Formula  Space group  Case  Method  Ionisation energy by the slab's functional [eV]  Electron affinity by the slab's functional [eV]
Ra2ZnAs2  #72  (100) facet  r²SCAN+rVV10  2.61  1.65
Ba2GaSbO6  Fm-3m  (100) surface, against: water  r²SCAN+rVV10  5.17  3.92
ThZnPN  P4/nmm  (102) surface  r²SCAN+rVV10  4.17  3.63
NaLiTiF6  P312  (10-10) surface, against: InP  r²SCAN+rVV10  8.96  3.38
Pb2ZnTeO6  Fm-3m  (110) surface  r²SCAN+rVV10  6.84  4.76
ZnGa2ZrN4  #160  (11-20) facet  r²SCAN  4.99  2.80
TiGeSi2O8  #115  (001) facet, against: Si  r²SCAN+rVV10  8.60  4.37
Li2TiF6 (lithium hexafluorotitanate)  #162  (10-10) facet, against: InP  r²SCAN+rVV10  9.01  3.78